Simulation summary

A Zn atom (neighbours O at 1.95, 1.98, 2.03, 2.10 and 2.46 Å; nearest metal Zn at 2.70 Å) in amorphous In-Zn oxide (In:Zn = 1:2) (defect-free, quenched sample 3) was studied in HSE06 ΔSCF on r2SCAN geometries (remark: not checked against measurements; a learned potential made the glass), where its ΔBE(Zn 2p) relative to the Zn mean in the defect-free film equals 0.02 eV.

A Zn atom (neighbours O at 1.92, 1.98 and 1.99 Å; H at 1.63 Å; nearest metal In at 3.15 Å; 1.63 Å from the defect) at interstitial H (charge -1; as H on metal; nearest metals Zn at 1.6 Å, In at 1.9 Å, In at 2.3 Å, Zn at 3.0 Å and Zn at 3.5 Å) in a-In–Ga–Zn–O with cation ratio In:Ga:Zn = 3:1:1 was studied in LAK ΔSCF on r2SCAN geometries (remark: not checked against measurements; a learned potential made the glass; usually not the lowest form at this charge; without the cell's charged background, about 0.2 eV higher per unit of positive charge), where its ΔBE(Zn 2p) relative to the Zn mean in the defect-free film equals 0.05 eV.

A Zn atom (neighbours O at 1.91, 1.96 and 2.13 Å; H at 1.79 Å; nearest metal Zn at 2.67 Å; 1.79 Å from the defect) at an O vacancy holding one H (charge -1; as H on metal; the missing O was bonded to 1 In and 3 Zn; nearest metals Zn at 1.8 Å, Zn at 2.0 Å, Zn at 2.2 Å, In at 2.7 Å and Zn at 3.0 Å) in amorphous In-Zn oxide (In:Zn = 1:5) was studied in HSE06 ΔSCF on r2SCAN geometries (remark: not checked against measurements; a learned potential made the glass; it may ionize in a larger cell; metals trap two of the electrons, and in HSE06 such forms are almost never as stable as charge +1; includes a lasting rearrangement of the glass; without the cell's charged background, about 0.2 eV higher per unit of positive charge), where its ΔBE(Zn 2p) relative to the Zn mean in the defect-free film equals 0.53 eV.

The nearest metal to an H on metal at two interstitial H from a split H2 (charge 0) in amorphous indium zinc oxide with an atomic In:Zn ratio of 2:1 was studied in HSE06 ΔSCF on r2SCAN geometries (remark: not checked against measurements; a learned potential made the glass), where its avg. ΔBE(Zn 2p) (4 Zn sites, vs. mean Zn BE of the defect-free film) equals 0.17 eV, its Zn 2p XPS binding-energy shift from the element's average in the defect-free film (lowest of 4 sites occupied by Zn) equals 0.02 eV, its Zn 2p chemical shift with respect to the average Zn 2p binding energy in the defect-free film, highest of 4 sites where that atom is zinc equals 0.44 eV and its 1-sigma scatter of the Zn 2p core-electron binding energy shift (ΔCEBE) across 4 sites where the atom concerned is zinc equals 0.18 eV.

Within HSE06 ΔSCF on r2SCAN geometries, a Zn atom (with a share of the trapped electrons; neighbours O at 1.95, 1.98 and 2.06 Å; nearest metal Ga at 2.31 Å; 2.45 Å from the defect) at interstitial H (charge -1; as a hydroxyl; nearest metals Zn at 2.2 Å, Zn at 2.5 Å, Ga at 2.5 Å, Ga at 2.7 Å and Ga at 2.7 Å) in amorphous gallium zinc oxide with an atomic Ga:Zn ratio of 2:1 (remark: not checked against measurements; a learned potential made the glass; the structure isn't a minimum in HSE06; metals trap two of the electrons; includes a lasting rearrangement of the glass; without the cell's charged background, about 0.2 eV higher per unit of positive charge) is found to have a ΔBE(Zn 2p) relative to the Zn mean in the defect-free film of -0.47 eV.

Within r2SCAN ΔSCF, the vacancy-hydrogen pair (V_S–H_i) in cubic ZnS (charge +1, atom: Zn with 3 S at 2.25 Å, 2.9 Å from the defect) (remark: such values missed their lab check, which had only other elements) is found to have a Zn 2p binding energy shift with respect to the pristine bulk of 1.03 eV, an initial-state contribution to the Zn 2p core-level shift relative to the perfect crystal of 1.01 eV and a final-state contribution to the Zn 2p core-level shift relative to the perfect crystal of 0.02 eV.

Within r2SCAN ΔSCF, a Zn atom (neighbours O at 1.95, 1.97, 1.98 and 2.13 Å; nearest metal Ga at 2.95 Å; 2.15 Å from the defect) at interstitial H (charge +1; as a hydroxyl; nearest metals Zn at 2.2 Å, Zn at 2.4 Å, In at 2.6 Å, Zn at 2.6 Å and Ga at 2.9 Å) in a-In–Ga–Zn–O with cation ratio In:Ga:Zn = 1:3:2 (remark: not checked against measurements; a learned potential made the glass; without the cell's charged background, about 0.2 eV higher per unit of positive charge) is found to have a ΔBE(Zn 2p) relative to the Zn mean in the defect-free film of 0.35 eV.

Within r2SCAN ΔSCF, a metal with a share of the trapped electrons at interstitial H (charge -1; with two electrons trapped on metals) in amorphous gallium zinc oxide with an atomic Ga:Zn ratio of 1:2 (remark: not checked against measurements; a learned potential made the glass; without the cell's charged background, about 0.2 eV higher per unit of positive charge; some sites may ionize in a larger cell; most sites include a lasting rearrangement of the glass; most sites are probably less stable than at charge +1) is found to have an avg. ΔBE(Zn 2p) (38 Zn sites, vs. mean Zn BE of the defect-free film) of -0.17 eV, a Zn 2p XPS binding-energy shift from the element's average in the defect-free film (lowest of 38 sites occupied by Zn) of -0.69 eV, a Zn 2p chemical shift with respect to the average Zn 2p binding energy in the defect-free film, highest of 38 sites where that atom is zinc of 0.56 eV, an average Zn 2p chemical shift for zinc bonded to 2 O (7 sites, relative to the mean zinc binding energy in the defect-free film) of 0.24 eV and an average Zn 2p chemical shift for zinc bonded to 3 O (30 sites, relative to the mean zinc binding energy in the defect-free film) of -0.26 eV.

Within HSE06 ΔSCF on r2SCAN geometries, a Zn atom (neighbours O at 1.91, 1.95 and 1.99 Å; H at 1.64 Å; nearest metal Zn at 2.62 Å; 1.64 Å from the defect) at interstitial H (charge -1; as H on metal; nearest metals Zn at 1.6 Å, Zn at 1.7 Å, In at 3.3 Å, Zn at 3.5 Å and In at 3.6 Å) in amorphous In-Zn oxide (In:Zn = 1:1) (remark: not checked against measurements; a learned potential made the glass; usually not the lowest form at this charge; without the cell's charged background, about 0.2 eV higher per unit of positive charge) is found to have a ΔBE(Zn 2p) relative to the Zn mean in the defect-free film of -0.45 eV.

Within r2SCAN ΔSCF, a Zn atom (with a share of the trapped electrons; neighbours O at 1.91, 1.94 and 2.07 Å; nearest metal In at 2.66 Å; 1.99 Å from the defect) at an O vacancy with one H 3.5 Å away (charge -1; as H on metal; the missing O was bonded to 1 In and 3 Zn; the metals nearest to the vacant site are In at 1.6 Å, In at 1.8 Å, Zn at 2.0 Å, Zn at 3.6 Å and In at 3.9 Å) in amorphous InGaZnO4 (cooled at 270 K/ps) (remark: not checked against measurements; a learned potential made the glass; metals trap two of the electrons, and in HSE06 such forms are almost never as stable as charge +1; includes a lasting rearrangement of the glass; without the cell's charged background, about 0.2 eV higher per unit of positive charge) is found to have a ΔBE(Zn 2p) relative to the Zn mean in the defect-free film of 0.54 eV.

Within HSE06 ΔSCF on r2SCAN geometries, a Zn atom (neighbours O at 1.91, 2.01 and 2.06 Å; H at 1.64 Å; nearest metal Zn at 2.87 Å; 1.64 Å from the defect) at an O vacancy holding one H (charge -1; as H on metal; the missing O was bonded to 2 Ga and 1 Zn; nearest metals Ga at 1.4 Å, Ga at 2.0 Å, Zn at 2.0 Å, Ga at 3.3 Å and Ga at 3.5 Å) in amorphous gallium zinc oxide with an atomic Ga:Zn ratio of 1:1 (remark: not checked against measurements; a learned potential made the glass; metals trap two of the electrons; includes a lasting rearrangement of the glass; without the cell's charged background, about 0.2 eV higher per unit of positive charge) is found to have a ΔBE(Zn 2p) relative to the Zn mean in the defect-free film of 0.14 eV.

A Zn atom (neighbours O at 1.93, 2.03 and 2.32 Å; H at 1.62 Å; nearest metal Zn at 2.79 Å; 1.62 Å from the defect) at interstitial H (charge -1; as H on metal; nearest metals Zn at 1.6 Å, Zn at 1.8 Å, Ga at 2.5 Å, Zn at 3.1 Å and Zn at 3.3 Å) in a-In–Ga–Zn–O with cation ratio In:Ga:Zn = 1:3:6 was studied in HSE06 ΔSCF on r2SCAN geometries (remark: not checked against measurements; a learned potential made the glass; usually not the lowest form at this charge; without the cell's charged background, about 0.2 eV higher per unit of positive charge), where its ΔBE(Zn 2p) relative to the Zn mean in the defect-free film equals 0.27 eV.

A Zn atom (with a share of the trapped electrons; neighbours O at 1.98, 2.06 and 2.07 Å; nearest metal Zn at 2.45 Å; 1.9 Å from the defect) at an O vacancy (charge 0; the missing O was bonded to 1 In and 3 Zn; nearest metals Zn at 1.8 Å, Zn at 1.9 Å, In at 2.2 Å, Zn at 2.8 Å and Zn at 3.4 Å) in amorphous indium zinc oxide with an atomic In:Zn ratio of 1:3 was studied in LAK ΔSCF on r2SCAN geometries (remark: not checked against measurements; a learned potential made the glass), where its ΔBE(Zn 2p) relative to the Zn mean in the defect-free film equals 0.23 eV.

The nearest metal to an H on metal at interstitial H (charge -1) in amorphous gallium zinc oxide with an atomic Ga:Zn ratio of 1:5 was studied in HSE06 ΔSCF on r2SCAN geometries (remark: not checked against measurements; a learned potential made the glass; without the cell's charged background, about 0.2 eV higher per unit of positive charge; some sites include a lasting rearrangement of the glass; most sites probably have a lower form), where its avg. ΔBE(Zn 2p) (26 Zn sites, vs. mean Zn BE of the defect-free film) equals -0.01 eV, its Zn 2p XPS binding-energy shift from the element's average in the defect-free film (lowest of 26 sites occupied by Zn) equals -0.52 eV, its Zn 2p chemical shift with respect to the average Zn 2p binding energy in the defect-free film, highest of 26 sites where that atom is zinc equals 0.45 eV, its Zn 2p core-level binding energy shift relative to the Zn average in the defect-free film, averaged over the 23 sites bonded to 3 O and 1 H equals 0.04 eV and its Zn 2p core-level binding energy shift relative to the Zn average in the defect-free film, averaged over the 3 sites bonded to 4 O and 1 H equals -0.38 eV.

The vacancy-vacancy pair (V_Se–V_Se) in ZnSe (charge +2, atom: Zn with 2 Zn at 2.57 to 3.28 Å and 2 Se at 2.58 to 2.75 Å, part of the defect) was studied in r2SCAN ΔSCF (remark: such values missed their lab check, which had only other elements), where its Zn 2p binding energy shift with respect to the pristine bulk equals 0.73 eV, its initial-state contribution to the Zn 2p core-level shift relative to the perfect crystal equals 0.68 eV and its final-state contribution to the Zn 2p core-level shift relative to the perfect crystal equals 0.05 eV.

Within r2SCAN ΔSCF, a Zn atom (neighbours O at 1.91, 1.96 and 2.04 Å; H at 1.72 Å; nearest metal Zn at 2.76 Å; 1.72 Å from the defect) at an O vacancy holding two H (charge 0; as two H on metals; the missing O was bonded to 1 In, 1 Ga and 2 Zn; nearest metals Zn at 1.9 Å, Zn at 2.0 Å, In at 2.2 Å, Ga at 2.3 Å and Ga at 3.6 Å) in amorphous In-Ga-Zn oxide (In:Ga:Zn = 1:4:1) (remark: not checked against measurements; a learned potential made the glass; includes a lasting rearrangement of the glass) is found to have a ΔBE(Zn 2p) relative to the Zn mean in the defect-free film of 0.55 eV.

Within r2SCAN ΔSCF, a Zn atom (neighbours O at 1.93, 1.93, 2.07, 2.09 and 2.26 Å; nearest metal Ga at 2.93 Å; 2.7 Å from the defect) at interstitial H (charge +1; as a hydroxyl; nearest metals In at 2.6 Å, Zn at 2.7 Å, In at 2.8 Å, Zn at 2.9 Å and In at 3.0 Å) in a-In–Ga–Zn–O with cation ratio In:Ga:Zn = 1:2:1 (remark: not checked against measurements; a learned potential made the glass; without the cell's charged background, about 0.2 eV higher per unit of positive charge) is found to have a ΔBE(Zn 2p) relative to the Zn mean in the defect-free film of -0.11 eV.

A Zn atom (neighbours O at 1.89, 1.98, 1.99 and 2.09 Å; nearest metal Zn at 3.20 Å) in amorphous In-Ga-Zn oxide (In:Ga:Zn = 2:1:2) (defect-free, quenched sample 6) was studied in r2SCAN ΔSCF (remark: not checked against measurements; a learned potential made the glass), where its ΔBE(Zn 2p) relative to the Zn mean in the defect-free film equals -0.14 eV.

Within HSE06 ΔSCF on r2SCAN geometries, a Zn atom (neighbours O at 1.92, 2.00, 2.04 and 2.12 Å; nearest metal Ga at 3.08 Å; 2.84 Å from the defect) at interstitial H (charge +1; as a hydroxyl; nearest metals Ga at 2.3 Å, Zn at 2.4 Å, Zn at 2.8 Å, Ga at 3.0 Å and Ga at 3.3 Å) in amorphous gallium zinc oxide with an atomic Ga:Zn ratio of 5:1 (remark: not checked against measurements; a learned potential made the glass; without the cell's charged background, about 0.2 eV higher per unit of positive charge) is found to have a ΔBE(Zn 2p) relative to the Zn mean in the defect-free film of 0.67 eV.

A Zn atom (bonded to 3 O at 1.93 to 2.09 Å and 1 N at 1.95 Å; bonded to the added N; 1.4 Å into the amorphous InGaZnO4 from the interface) at an O vacancy with added N (charge -1; 2.2 Å into the amorphous InGaZnO4 from the interface) in a stack of SiO2 on InGaZnO4 (both amorphous, model 2) was studied in PBEsol ΔSCF on HSE06 geometries (remark: atoms' shifts narrowly missed their lab check; one small model of the interface; includes a wider rearrangement of the stack), where its ΔBE (Zn 2p, same atom, with defect minus without) equals -0.50 eV, its Zn 2p ΔBE, initial-state part (with defect minus without, same atom) equals -0.34 eV and its final-state component of the Zn 2p CLS vs. the same atom in the defect-free cell equals -0.16 eV.

Within r2SCAN ΔSCF, a Zn atom (neighbours O at 2.01, 2.01, 2.04, 2.11 and 2.16 Å; nearest metal Zn at 2.92 Å; 2.62 Å from the defect) at interstitial H (charge +1; as a hydroxyl; nearest metals Zn at 2.3 Å, Zn at 2.5 Å, Zn at 2.5 Å, Zn at 2.6 Å and Ga at 2.8 Å) in a-In–Ga–Zn–O with cation ratio In:Ga:Zn = 2:1:3 (remark: not checked against measurements; a learned potential made the glass; without the cell's charged background, about 0.2 eV higher per unit of positive charge) is found to have a ΔBE(Zn 2p) relative to the Zn mean in the defect-free film of -0.05 eV.

Within LAK ΔSCF on r2SCAN geometries, a Zn atom (neighbours O at 1.91, 1.94, 1.96 and 2.08 Å; nearest metal In at 3.00 Å) in a-In–Ga–Zn–O with cation ratio In:Ga:Zn = 4:1:1 (pristine structure from quench run 5) (remark: not checked against measurements; a learned potential made the glass) is found to have a ΔBE(Zn 2p) relative to the Zn mean in the defect-free film of 0.07 eV.

A Zn atom (bonded to 3 O at 1.93 to 2.10 Å and 1 N at 2.04 Å; bonded to the added N; 5.4 Å into the amorphous InGaZn4O7 from the interface) at N on O's site with added H (charge 0; 6.8 Å into the amorphous InGaZn4O7 from the interface) in a stack of amorphous Al2O3 on amorphous InGaZn4O7 was studied in r2SCAN ΔSCF on HSE06 geometries (remark: atoms' shifts narrowly missed their lab check; one small model of the interface; includes a wider rearrangement of the stack), where its ΔBE (Zn 2p, same atom, with defect minus without) equals 0.32 eV.